Computed values

Task: estimate the DFT-HSE06 result for an O atom (bonded to 1 H at 0.97 Å, 1 Al at 1.96 Å and 2 In at 2.19 to 2.46 Å; bonded to the added H; 0.5 Å into the amorphous Al2O3 from the interface) at interstitial H (charge +1; 1.2 Å into the amorphous Al2O3 from the interface) in a stack of non-crystalline Al2O3 layer over a non-crystalline In3GaZn2O8 underlayer (remark: one small model of the interface; includes a wider rearrangement of the stack).
Answer: intrinsic-atomic-orbital (IAO) charge of O (ground state) -0.75 e

Q: What does ωB97M-V//ωB97X-D3(BJ) give for the gas-phase dissociative ionization e⁻ + WO2I → WO2 + I⁺ + 2 e⁻ (remark: not checked against measurements; includes a large, rough spin-orbit shift; spin-contaminated)?
A: The thermochemical threshold energy at 0 K is 13.66 eV.

Task: estimate the HSE06 on r²SCAN+rVV10 geometries result for Be-doped, O-deficient anatase TiO2 (1 Be_Ti + 1 V_O in 8 f.u.) (lowest in energy of the arrangements tried, cell shape and volume relaxed) (remark: the same calculation in r2SCAN+rVV10 missed its lab check; these methods wrongly put other TiO2 phases below rutile).
Answer: energy relative to the rutile phase -51.2 meV per formula unit

Task: estimate the harmonic transition-state theory on optB88-vdW//rev-vdW-DF2 result for the formation of Mo(HF)NF4* from Mo(NH)F5* on the Mo/N-terminated (001) surface of β-Mo2N (remark: the same calculation in rev-vdW-DF2 missed its lab check on barriers; a lower path, on which other bonds change too, may exist).
Answer: log10 of the forward rate constant in s⁻¹ (200 °C) -0.1, log10 of the forward rate constant in s⁻¹ (300 °C) 2.1, log10 of the forward rate constant in s⁻¹ (400 °C) 3.7 and log10 of the backward rate constant in s⁻¹ (300 °C) 9.0

Task: estimate the r²SCAN+rVV10 on rescaled PBEsol geometries result for a (021)-oriented surface of nickel disilicide (NiSi2) (fluorite structure, unreconstructed, terrace ending in a whole Si-Ni-Si layer, vicinal to (111), second lowest-energy edge termination in PBEsol at midway chemical potentials, whose least coordinated atom is Ni with 4 neighbours, with 1 fewer Si atom per period than the crystal and its terraces would have) (remark: not checked against measurements).
Answer: work function 4.54 eV

Q: What does r²SCAN+rVV10 give for Ce-doped tetragonal ZrO2 (P42/nmc) with 6.25% of the cation sites substituted (coherent with the (111) plane of the polar phase at -3% biaxial strain, in its own most stable orientation, one SQS supercell (Zr30Ce2O64)) (remark: the tetragonal cell is distorted, and is tetragonal only on average)?
A: The effective coordination number of Ce is 7.3, the mean bond length of Ce is 2.295 Å, the effective coordination number of Zr is 6.2, the mean bond length of Zr is 2.133 Å, the effective coordination number of O is 3.2 and the mean bond length of O is 2.143 Å.

Q: What does r²SCAN-D4/SMD//B3LYP-D4 give for the wet-etch step in which HCl in water breaks the Ga-O bond of the Ga2O3 cluster model Ga(OH)2(H2O)-OGa(OH)2(H2O) (via initial addition of the incoming ligand to the metal, 1 M etchant as a preformed complex, 3 added explicit waters) (remark: this method missed its lab check; includes the metal's uptake of water; the metal may hold too few waters; forms with a further bridge, which can be much lower, were left out)?
A: The Gibbs energy of the reactant complex relative to the separated reactants (25 °C) is -40.4 kJ/mol, the Gibbs energy of the first transition state relative to the separated reactants (Ga-Cl forms, 25 °C) is -12.3 kJ/mol, the Gibbs energy of the intermediate relative to the separated reactants (with the bond whole and a new group other than water on the metal, 25 °C) is -46.1 kJ/mol, the Gibbs energy of the second transition state relative to the separated reactants (Ga-O breaks, 25 °C) is -19.6 kJ/mol and the Gibbs energy of the product complex relative to the separated reactants (25 °C) is -32.2 kJ/mol.

Q: What does DFT-r2SCAN give for an O atom (bonded to 1 In and 4 Zn; 2.58 Å from the defect) at an O vacancy holding one H (charge -1; as H on metal; the missing O was bonded to 2 In and 2 Zn; nearest metals Zn at 1.8 Å, In at 2.0 Å, In at 2.3 Å, Zn at 2.4 Å and Zn at 3.3 Å) in amorphous In-Zn mixed oxide with a molar In-to-Zn ratio of 1:3 (remark: such values missed their lab check; a learned potential made the glass; it may ionize in a larger cell; metals trap two of the electrons, and in HSE06 such forms are almost never as stable as charge +1)?
A: The quadrupole coupling C_Q of ¹⁷O is -1.88 MHz and the field-gradient asymmetry η is 0.69.

Task: estimate the rev-vdW-DF2 result for the reaction 13/15 Al3Ta(s) + TaF5(g) → 14/15 Ta2Al(s) + 5/3 AlF3(s) (remark: this method missed its lab check, putting depositions too far uphill).
Answer: electronic reaction energy -5.19 eV, reaction free energy with each gas at 1 bar (200 °C) -3.97 eV, reaction free energy with each gas at 1 bar (300 °C) -3.73 eV and reaction free energy with each gas at 1 bar (400 °C) -3.49 eV

Q: What does B2GP-PLYP-D3(BJ)//ωB97X-D3(BJ) give for gaseous WF5(NEtMe) (name: (ethylmethylamido)pentafluorotungsten) (remark: not checked against measurements)?
A: The vertical ionization energy is 10.14 eV, the vertical electron affinity is 2.01 eV, the adiabatic electron affinity is 2.43 eV and the anion vertical detachment energy is 2.76 eV.

Q: What does r²SCAN+rVV10 on rescaled r²SCAN geometries give for Ar interstitial migration in copper dialuminide (CuAl2) (I4/mcm) (remark: not checked against measurements; the small cell strains the interstitial, raising its energy; the small cell strains the saddle, raising its energy)?
A: The migration barrier for diffusion in three dimensions (without zero-point energy) is 1.95 eV and the migration barrier for diffusion in three dimensions (with zero-point energy from r2SCAN) is 1.94 eV.

Q: What does HISS give for V_O–S complex near the a-SiO2/a-InGaZnO4 interface, model 2 (distance from interface 1 into the amorphous InGaZnO4: 1.2 Å) (remark: one site in one model; the defect moves or rebonds away from this site; a nearby site is lower; a lower structure may be missing; its depth differs with its charge; not checked against measurements)?
A: The binding energy (positive if bound) relative to a free S atom (charge +2 before and after) is 2.13 eV, the binding energy (positive if bound) relative to a free S atom (Fermi level at the VBM of amorphous InGaZnO4) is 2.13 eV and the binding energy (positive if bound) relative to a free S atom (Fermi level at mid-gap of amorphous InGaZnO4) is 2.13 eV.